{"formula": "CdRbClBr2", "sg": "P21/m", "case": "+1.5% biaxial strain in the (001) plane, other dimensions held", "xc": "DFT-r2SCAN", "static εr": 8.7}